Calculated properties

amorphous InGaZnO4 (cooled at 270 K/ps), O atom (bonded to 2 In and 1 Zn; 3.01 Å from the defect) at an O vacancy (charge 0; the missing O was bonded to 2 In and 1 Zn; nearest metals Zn at 1.7 Å, In at 1.8 Å, In at 2.3 Å, Ga at 3.2 Å and Ga at 3.2 Å) | DFT (r2SCAN) (remark: such values missed their lab check; a learned potential made the glass) | quadrupole coupling C_Q of ¹⁷O 6.05 MHz | field-gradient asymmetry η 0.57